Simulation summary

tetragonal SnPbSeTe (space group I-4m2, tetragonal) was studied in SevenNet-0 (machine-learned potential) (remark: doubtful: the cell and its end members may not have kept one structure), where its formation energy referenced to the I41/amd phases of Pb2SeTe and Sn2SeTe equals 6.352 meV/atom.